Simulation summary

Calculations on a Ge dangling bond (backed by two Si and one Ge) with added NH2 near the interface of SiO2 on relaxed Si0.5Ge0.5(001) (0.9 Å into the Si0.5Ge0.5 from interface 1) with DFT-HSE06 (remark: one site in one model; the passivant also bonds to other atoms; its rebonding leaves an atom further out short of a bond; this method missed its lab check) yield an isotropic Ge-73 hyperfine coupling of the atom with the most spin (charge state +1) of -95.7 MHz.
With DFT-HSE06, we obtain for the GeO₂/Ge(001) interface with Al substituting the Ge of a dangling bond backed by two Ge and one O (z = 0.8 Å into Ge, with z = 0 at interface 1) (remark: one site in one model; the defect moves or rebonds away from this site; this method missed its lab check) an isotropic Ge-73 hyperfine coupling of the atom with the most spin (charge state -1) of -8.6 MHz.
With DFT-HSE06, we obtain for an interstitial Ge atom close to the interface of HfO₂/SiO₂ with Si₀.₇₅Ge₀.₂₅(001) pseudomorphically strained to Si (0.9 Å into the Si0.75Ge0.25 from interface 4, the lower (001) face of Si0.75Ge0.25 against SiO2, bonded to 3 O at charge +2, bonded to 2 Si at charge -1) (remark: one site in one model; this method missed its lab check) an isotropic Ge-73 hyperfine coupling of the atom with the most spin (charge state +1) of -171.6 MHz.